| formula | system | method | remark | segregation energy at the most stable site, relative to a substitutional site in bulk Cu (negative = favorable segregation) [eV] |
|---|---|---|---|---|
| Zr-doped Σ27(115)[1-10] STGB in fcc Cu | area per solute atom of 1.00 nm² | DFT (r2SCAN) | this method missed its lab check | -0.92 |